First-principles data

When the decomposition of surface-bound CCHCCHO to surface-bound CCHCCO and hydrogen adatom on Ru(101̄5) is calculated with rev-vdW-DF2 (remark: not checked against measurements), the energy of reaction with all species adsorbed separately is 0.12 eV.
When the decomposition of surface-bound CH₃CHCHC to surface-bound CH₂CHCHC and hydrogen adatom on Mo(110) is calculated with rev-vdW-DF2 (remark: not checked against measurements), the energy of reaction with all species adsorbed separately is -0.60 eV.